Computed values

amorphous HfO2 surface at a coverage of 6.7 F atoms per nm², surface Hf atom (bonded to 6 O, and to Cl of the adsorbate; 4.0 Å below the adsorbate-free surface's top heavy atom) beside intact adsorbed Cl2, coverage = 0.84/nm2 by r²SCAN+rVV10 (remark: one small patch, and a learned potential made the glass; the surface is metastable, as it has a lower form) → shortest Hf–O bond 1.99 Å, max. Hf-O bond distance 2.18 Å, Hf–Cl bond length to the adsorbate 3.07 Å
Co (space group No. 194), free-standing (0001) nanofilm (thickness 3.96 nm), 20-layer slab by DFT (PBEsol) (remark: this method missed its lab check on elements' work functions) → Φ 5.12 eV
gaseous Cu(OH)(iPr-amd), name: (N,N'-diisopropylacetamidinato)(hydroxo)copper by ωB97M-V without VV10//ωB97X-D3(BJ) → total dipole moment 4.06 D
bixbyite In2O3, Al-Mo pair (Al_In–Mo_In), charge +2, spin 1/2, on the In site with 6 O at a mean 2.18 Å and the In site with 6 O at a mean 2.19 Å, about C1 symmetry, nucleus: In with 6 O at 2.15 to 2.42 Å, 3.43 Å from the atom with the most spin by HSE06 hybrid DFT (remark: rough, as it's sensitive to the k-mesh; the isotropic part lacks core polarization) → smallest-magnitude principal component of the indium-115 hyperfine interaction 44.5 MHz, principal ¹¹⁵In hyperfine coupling constant of intermediate magnitude 44.6 MHz, ¹¹⁵In hyperfine A-tensor eigenvalue with the largest absolute value 47.3 MHz